DFT results

With r2SCAN+rVV10, we obtain for an O atom (in CO; bonded to C) of the adsorbed product of the step Mo(CO)6 → Mo(CO)5* + CO* on bare Co(0001) surface (coverage 1.19 per nm²) (remark: the product may have lower forms) an internuclear distance of the oxygen-carbon bond of 1.18 angstrom and a height z (z = 0 at the top heavy atom of the adsorbate-free surface) of 2.6 angstrom.